[r²SCAN+rVV10] Mg2CdTe3 in P3m1: E_f = -0.86 eV atom⁻¹